Computed values

Formula	Symmetry	expt.	Functional	r2SCAN gap with SOC [eV]
Cu2C5NH4SCl	#7	-	r2SCAN + spin-orbit coupling	1.58
C5H3NI2	#42	-	r2SCAN + spin-orbit coupling	3.12
Cu2HgSiS4	I-42m	-	r2SCAN + spin-orbit coupling	0.66
BiLaSrBaO6	#2	-	r2SCAN + spin-orbit coupling	2.58
AcBaAsTe	#160	-	r2SCAN + spin-orbit coupling	1.00
Bi2LaCs3S6	#12	-	r2SCAN + spin-orbit coupling	1.94
ZnSrAsH	#156	-	r2SCAN + spin-orbit coupling	1.63
C14H12FNO2	#7	-	r2SCAN + spin-orbit coupling	2.91
KP15	#2	band gap = 1.8 eV (single crystal, photoluminescence)	r2SCAN + spin-orbit coupling	1.49
LaTaON2	P21/c	LaTaON2 (perovskite): optical gap = 2.0 eV (powder, from absorption onset wavelength, diffuse reflectance)	r2SCAN + spin-orbit coupling	1.63
BaSrSi	P4/nmm	-	r2SCAN + spin-orbit coupling	0.07
YPb2RbF8	#47	-	r2SCAN + spin-orbit coupling	4.43
SbSe2	#12	-	r2SCAN + spin-orbit coupling	0.85
WCa2K2O6	#12	-	r2SCAN + spin-orbit coupling	3.80
Sn2BaO3	#29	-	r2SCAN + spin-orbit coupling	1.53
TcC3O3Cl	I-43m	-	r2SCAN + spin-orbit coupling	3.32
CdCaSi2O6	#2	-	r2SCAN + spin-orbit coupling	4.19
RhSi3P2	#1	-	r2SCAN + spin-orbit coupling	0.59
InY2O4Br	#63	-	r2SCAN + spin-orbit coupling	3.81
AuKI4	#14	-	r2SCAN + spin-orbit coupling	0.41
Li2Sr2ZrS5	C2/m	-	r2SCAN + spin-orbit coupling	1.17
RhZnLiF6	#102	-	r2SCAN + spin-orbit coupling	2.33
B2H6Br2	#2	-	r2SCAN + spin-orbit coupling	4.31
LaRbGeSe4	#4	-	r2SCAN + spin-orbit coupling	1.97